DFT results

crystal	space group	case	method	remark	result
copper (Cu)	-	H interstitial defect, in the lowest form on its migration path	DFT (r2SCAN)	the same calculation in PBEsol missed its lab check	relaxation volume 2.6 Å³
θ-copper dialuminide	-	Cd on the Al site	DFT (PBEsol)	not checked against measurements	relaxation volume 5.1 Å³; slope of the formation energy with tensile biaxial strain in the (001) plane -66 meV/%; slope of the formation energy with tensile strain under uniaxial stress along [100] -22 meV/%
diamond-cubic Ge	Fd-3m	interstitial Cr, in its lowest form at each charge	hybrid DFT (HSE06)	-	relaxation volume (charge +1, Fermi level at the valence band top) 13.5 Å³; relaxation volume (charge +1, Fermi level at the conduction band bottom) 21.6 Å³; slope of the formation energy with tensile biaxial strain in the (001) plane (charge +1, Fermi level at the valence band top) -80 meV/%; slope of the formation energy with tensile strain under uniaxial stress along [110] (charge +1, Fermi level at the valence band top) -39 meV/%
aluminum (Al)	-	Li on a lattice site	RPBE	the same calculation in PBEsol missed its lab check	relaxation volume -0.8 Å³; slope of the formation energy with tensile biaxial strain in the (111) plane 4 meV/%; slope of the formation energy with tensile strain under uniaxial stress along [100] 1 meV/%
HfO2	Pca21	N on O's site next to a vacancy of O, in its lowest form at each charge	hybrid DFT (HSE06)	not checked against measurements	relaxation volume (charge 0) 0.5 Å³
alpha-quartz SiO2	P3221	S on O's site next to a vacancy of O, in the lowest form on its migration path	hybrid DFT (HSE06)	a rival form or path lies close; not checked against measurements	relaxation volume (charge 0) 7.5 Å³
gallium(III) nitride (GaN)	-	pair made of F on the N site and a F interstitial defect, in its lowest form at each charge	hybrid DFT (HSE06)	not checked against measurements	relaxation volume (charge +1, Fermi level at the valence band top) 13.2 Å³; relaxation volume (charge +1, Fermi level at the conduction band bottom) 19.3 Å³; slope of the formation energy with tensile biaxial strain in the (001) plane (charge +1, Fermi level at the valence band top) -297 meV/%; slope of the formation energy with tensile strain under uniaxial stress along [100] (charge +1, Fermi level at the valence band top, minimum over orientations) -136 meV/%; slope of the formation energy with tensile strain under uniaxial stress along [100] (charge +1, Fermi level at the valence band top, maximum over orientations) -79 meV/%
ruthenium metal (Ru)	Fm-3m	substitutional Ta on the Ru site at the (111) intrinsic stacking fault	r2SCAN (VASP)	-	relaxation volume (far from the fault) 4.3 Å³
diamond cubic Si	Fd-3m	interstitial H, in its lowest form at each charge	hybrid DFT (HSE06)	-	relaxation volume (charge +1, Fermi level at the valence band top) 9.3 Å³; relaxation volume (charge +1, Fermi level at the conduction band bottom) 6.5 Å³; slope of the formation energy with tensile biaxial strain in the (001) plane (charge +1, Fermi level at the valence band top) -72 meV/%; slope of the formation energy with tensile strain under uniaxial stress along [110] (charge +1, Fermi level at the valence band top, minimum over orientations) -50 meV/%; slope of the formation energy with tensile strain under uniaxial stress along [110] (charge +1, Fermi level at the valence band top, maximum over orientations) -17 meV/%
hafnium orthosilicate (HfSiO₄)	I4₁/amd	Sn on the Hf site, in its lowest form at each charge	DFT (r2SCAN)	not checked against measurements	relaxation volume (charge -2, Fermi level at the valence band top) 18.5 Å³; relaxation volume (charge -2, Fermi level at the conduction band bottom) 10.6 Å³; slope of the formation energy with tensile biaxial strain in the (001) plane (charge -2, Fermi level at the valence band top) -348 meV/%; slope of the formation energy with tensile strain under uniaxial stress along [100] (charge -2, Fermi level at the valence band top) -165 meV/%
sapphire (aluminum oxide)	-	pair made of Si on the Al site and an O interstitial, in its lowest form at each charge	DFT (r2SCAN)	not checked against measurements	relaxation volume (charge -1, Fermi level at the valence band top) 7.7 Å³; relaxation volume (charge -1, Fermi level at the conduction band bottom) -0.3 Å³; slope of the formation energy with tensile biaxial strain in the (001) plane (charge -1, Fermi level at the valence band top) -358 meV/%; slope of the formation energy with tensile strain under uniaxial stress along [100] (charge -1, Fermi level at the valence band top, minimum over orientations) -148 meV/%; slope of the formation energy with tensile strain under uniaxial stress along [100] (charge -1, Fermi level at the valence band top, maximum over orientations) -98 meV/%
Al3Ti	I4/mmm	Cl on Al's site, the 2b Al site, D022 structure	DFT (r2SCAN)	-	relaxation volume (256-site supercell) 2.3 Å³; distance from the defect atom to the nearest Ti atom 2.55 Å; Bader charge of the Cl defect atom -1.00 e